Calculated properties

1. film of CdCN2(01-12) on ZnGa2S4(100), lattice match 2: r2SCAN+rVV10 work of separation W_sep 0.214 J/m^2, smallest cross-interface atomic separation 2.88 Å, interface dipole 0.394 eV
2. Im-3 IrAs3(100) on Fm-3m SrS(100): r2SCAN+rVV10 work of separation W_sep 0.535 J/m^2, smallest cross-interface atomic separation 2.45 Å, interface dipole 1.27 eV
3. film of Sr(10-11) on AlInP2(100) [zincblende (110)]: r2SCAN+rVV10 (remark: this method failed a lab check: work of separation) work of separation W_sep 1.58 J/m^2
4. film of HoAs(100) on MgO(100): r2SCAN+rVV10 (remark: this method failed a lab check: work of separation) work of separation W_sep 0.783 J/m^2
5. film of LaRu2(111) on monoclinic MoO2(010): r2SCAN+rVV10 work of separation W_sep 2.45 J/m^2, smallest cross-interface atomic separation 2.09 Å, ΔΦ (LaRu2 relative to MoO2) -3.24 eV
6. Fm-3m CsH(100) on P63/mmc MoTe2(0001): r2SCAN+rVV10 work of separation W_sep 0.261 J/m^2, smallest cross-interface atomic separation 3.92 Å, interface dipole -1.04 eV
7. film of NbO(100) on NiS(11-20): r2SCAN+rVV10 work of separation W_sep 3.13 J/m^2, smallest cross-interface atomic separation 2.37 Å, ΔΦ (NbO relative to NiS) -2.66 eV
8. I41/a CaZnF4(001) on P4/nmm WO3(001): r2SCAN+rVV10 work of separation W_sep 0.453 J/m^2, smallest cross-interface atomic separation 2.44 Å, interface dipole 0.622 eV
9. film of CdSiAs2(101) on BaSnO3(110): r2SCAN+rVV10 work of separation W_sep 0.738 J/m^2, smallest cross-interface atomic separation 2.21 Å, interface dipole 0.0798 eV
10. film of PtSb(10-10) on PtSn(10-10): r2SCAN+rVV10 work of separation W_sep 2.17 J/m^2, smallest cross-interface atomic separation 2.73 Å, ΔΦ (PtSb relative to PtSn) 0.0761 eV
11. film of PtSe2(0001) on Sc2Se3(001): r2SCAN+rVV10 (remark: this method failed a lab check: work of separation) work of separation W_sep 0.371 J/m^2
12. film of Hf(0001) on TaAs2(20-1): r2SCAN+rVV10 work of separation W_sep 4.08 J/m^2, smallest cross-interface atomic separation 2.59 Å, ΔΦ (Hf relative to TaAs2) -0.539 eV